Formula & Symmetry & Case & Functional & Remark & Result \\
\hline
LaNi$_{4}$Zn$_{8}$ & I4/mmm, tetragonal & - & r²SCAN & - & mean atomic volume 14 Å3/atom \\
FeIr$_{4}$ & I4/m, tetragonal & dilute solid solution of aluminum & r²SCAN & - & solution energy of Al relative to its pure element -1.62 eV; ΔH$_{sol}$(Al) at saturation 0.48 eV; Al solute misfit volume ΔV 1.1 Å³ \\
Zr$_{3}$ZnGa$_{3}$ & C2/m, monoclinic & - & RPBE & −1.02 eV on another face & ΔE$_{ads}$(CO) at the RPBE level -1.66 eV \\
In$_{8}$Sb(AsF$_{6}$)$_{7}$F$_{6}$ & R$\bar{3}$, rhombohedral & - & r²SCAN & - & ρ 4.21 g/cm^3; energy above the convex hull of competing phases 280 meV per atom; cohesive energy (E$_{coh}$) 3.55 eV/atom \\
(116) CePt$_{2}$Be$_{2}$N surface & I4/mmm, tetragonal & - & PBEsol & - & work function 3.9 eV \\
CuGa5Se8 & P-42m & - & HSE06 & - & calculated minimum direct band gap 1.57 eV; calculated band gap including spin-orbit coupling 1.47 eV \\
Zn$_{2}$SiTe$_{4}$ & I$\bar{4}$, tetragonal & - & r²SCAN & - & ΔH$_{f}$ -0.3 eV/atom \\
fergusonite YTaO$_{4}$ & C2/c, monoclinic & cobalt interstitial & the study of a defect (r²SCAN, against HSE06's band edges) & - & formation energy of the defect with the Fermi level at mid-gap, under growth conditions that favour it 1.78 eV; formation energy of the interstitial with the Fermi level at midgap, referenced to the pure element 1.78 eV \\
(001) Cu$_{7}$Ag$_{3}$ surface & P4/mmm, tetragonal & - & r²SCAN & - & γ$_{surf}$ 1.0 J m-2 \\
(10$\bar{1}$0) Ti$_{3}$GeN$_{2}$ surface & P6$_{3}$/mmc, hexagonal & - & the study of adsorption in BEEF-vdW (on RPBE's structures) & - & standard deviation of the hydrogen adsorption energy over the BEEF-vdW ensemble 0.11 eV \\
B1 AgF & - & neutral missing silver atom, Ag-rich growth conditions & r²SCAN+rVV10 & - & defect formation enthalpy ΔH$_{f}$ 0.9 eV \\
HfNbB$_{3}$ & Cmcm, orthorhombic & - & PBEsol & - & shear modulus 234 GPa; tensile modulus 544 GPa \\
BiTi2O6 & P-31m & - & r²SCAN & - & calculated band-gap energy 0.6 eV \\
Ag2GaBS4 & I-4 & - & r²SCAN+rVV10 & - & elongation of the Wulff polyhedron 1.32; Wulff shape flatness 1; fractional area of the dominant set of symmetry-equivalent faces on the Wulff polyhedron 75 %; weighted surface energy γ̄ (Wulff shape) 0.54 J m-2; energy of formation for a particle 5 nanometres in size -0.399 eV/atom; sphericity Ψ of the equilibrium particle shape 0.90 \\
(112) MnFePd$_{6}$ surface & P4/mmm, tetragonal & - & r²SCAN & - & r2SCAN-calculated energy of nondissociative adsorption of H$_{2}$ -0.30 eV \\
(100) La$_{2}$Sc$_{2}$O surface & P4/mmm, tetragonal & - & r²SCAN+rVV10 & - & γ$_{surf}$ 1.2 J m-2 \\